- CoAlPb (#62): r2SCAN ρ_calc 9.274 g/cm^3, average nearest-neighbor distance 2.523 angstrom, lattice parameter a 8.211 angstrom, b 4.258 angstrom, lattice parameter c 6.004 angstrom, average distance from the Pb site to its 10 nearest neighbors 2.879 angstrom
- Ti4FeAu (#123): SevenNet-0 (machine-learned potential) lowest zone-centre optic mode frequency (negative when imaginary) 51.60 1/cm
- Pd3Pt3NiSn (#38): r2SCAN DOS within ~0.2 eV of E_F 1.188 states/eV per atom
- CaLu2O4 (Fd-3m): PBEsol+D3 (remark: doubtful: it includes the strain energy of another functional's geometry) formation enthalpy -3.4 eV atom⁻¹
- Au8Zn2Ga (#12): r2SCAN formation enthalpy -0.1 eV atom⁻¹
- LaPdSi2 (#63), (001) biaxial strain, ε = +2.25%: HSE06 (remark: doubtful: the k-mesh, or the interpolation on it, may be too coarse) DOS within ~0.2 eV of E_F 0.348 states/eV per atom
- C10H6O6 (#15), at a pressure of 0.5 GPa: GW (G0W0 from HSE06) theoretical energy band gap 5.0 eV
- Cd5ZnS3Te3 (Cm): HSE06 lattice parameter a 16.18 angstrom, b 4.357 angstrom, lattice parameter c 10.23 angstrom, ρ_calc 5.282 g/cm^3, average nearest-neighbor distance 2.566 angstrom, conventional unit cell angle β 105.3 °